InAlTe3 (R3m); rVV10; wavenumber of the lowest-lying optical phonon at the Brillouin zone centre (negative if imaginary): -41.79 cm-1
tetragonal CaGa2Pt2 (I4/mmm, No. 139); PET-OMat-S (machine-learned potential); wavenumber of the lowest-lying optical phonon at the Brillouin zone centre (negative if imaginary): 82.48 cm-1
rhombohedral InSe2Y (R3m, No. 160); MACE-MPA-0 (machine-learned potential); wavenumber of the lowest-lying optical phonon at the Brillouin zone centre (negative if imaginary): 33.16 cm-1
tetragonal Mg4NbRh5 (P4/mmm, No. 123); PBEsol; wavenumber of the lowest-lying optical phonon at the Brillouin zone centre (negative if imaginary): 64.99 cm-1
tetragonal H4KMgRb (I4mm, No. 107); PET-MAD-S 1.6 (machine-learned potential); wavenumber of the lowest-lying optical phonon at the Brillouin zone centre (negative if imaginary): 99.54 cm-1
trigonal F6Mg2Pb (P-31m, No. 162); SevenNet-0+D3(BJ) (machine-learned potential); wavenumber of the lowest-lying optical phonon at the Brillouin zone centre (negative if imaginary): 84.07 cm-1
monoclinic AlBiTe3 (P21/m, No. 11); PBEsol; wavenumber of the lowest-lying optical phonon at the Brillouin zone centre (negative if imaginary): 22.12 cm-1
tetragonal CoCrV4 (P4/mmm, No. 123); PBEsol; wavenumber of the lowest-lying optical phonon at the Brillouin zone centre (negative if imaginary): 112.4 cm-1
Zr2Ge (P-62m); PBEsol; wavenumber of the lowest-lying optical phonon at the Brillouin zone centre (negative if imaginary): 100.4 cm-1
orthorhombic Au2PRbSe4 (I222, No. 23); PET-OMAD-S (machine-learned potential); wavenumber of the lowest-lying optical phonon at the Brillouin zone centre (negative if imaginary): 12.87 cm-1
rhombohedral Ga4Ni3Sr3 (R3m, No. 160); PET-OMat-S (machine-learned potential); wavenumber of the lowest-lying optical phonon at the Brillouin zone centre (negative if imaginary): 68.56 cm-1
Pd2AuSi4 (R-3m); PET-OMAD-S (machine-learned potential); wavenumber of the lowest-lying optical phonon at the Brillouin zone centre (negative if imaginary): 31.17 cm-1
tetragonal O5Sc4 (I4/m, No. 87); MACE-MPA-0 (machine-learned potential); wavenumber of the lowest-lying optical phonon at the Brillouin zone centre (negative if imaginary): 138.2 cm-1
cubic AuMgPdZn (F-43m, No. 216); PBEsol; wavenumber of the lowest-lying optical phonon at the Brillouin zone centre (negative if imaginary): 96.74 cm-1
orthorhombic AlCu5Pt6 (Cmmm, No. 65); EAM (force field) (remark: doubtful: it relaxed to a cell whose proportions differ from the given one's by over 8%); wavenumber of the lowest-lying optical phonon at the Brillouin zone centre (negative if imaginary): 75.40 cm-1
hexagonal Cu3Ga2Sc (P63/mmc, No. 194); MACE-MPA-0 (machine-learned potential); wavenumber of the lowest-lying optical phonon at the Brillouin zone centre (negative if imaginary): 38.96 cm-1